Calculated properties

| crystal | symmetry | measured | functional | result |
|---|---|---|---|---|
| TaTiTe4 | P-3m1 | - | r2SCAN+rVV10 | formation energy -0.61 eV/atom |
| orthorhombic Ta2ZnO6 | - | band gap 4.36 eV | HSE06 | calculated band gap 4.69 eV |
| K2N3Br | R-3m | - | HSE06 | formation energy -0.66 eV/atom |
| Ni2Te4I | C2/m | - | r2SCAN+rVV10 | bulk modulus 30 GPa |
| MgLu2Te4 | Fd-3m | - | r2SCAN+rVV10 | density 6.30 g/cm³; energy above competing phases 4 meV/atom; cohesive energy 4.40 eV/atom |
| Sn7Co2La3 | Cmmm | - | PBEsol | formation energy -0.62 eV/atom |
| RhSb2 | P21/c | density 8.89 g/cm³ (X-ray density) | r2SCAN+rVV10 | density 8.75 g/cm³; energy above competing phases -42 meV/atom; cohesive energy 4.32 eV/atom |
| BiSc2Te | Pbcm | - | r2SCAN | net magnetic moment 0.00 μB/atom |
| Lu2Ni2Al | Immm | - | RPA on RPBE's orbitals, for r2SCAN+rVV10's lowest face | surface energy by the RPA 1.45 J/m² |
| ZnBaP2O7 | P-1 | - | HSE06 with spin-orbit coupling | excess of the least direct gap over the band gap by HSE06 with spin-orbit coupling 0.00 eV; narrowing of HSE06's band gap by spin-orbit coupling 0.00 eV |
| SnInPd4Mn2 | R-3m | - | r2SCAN | bulk modulus 139 GPa |
| HfBaN2(001) surface | P4/nmm | - | r2SCAN+rVV10 | surface energy 0.73 J/m2 |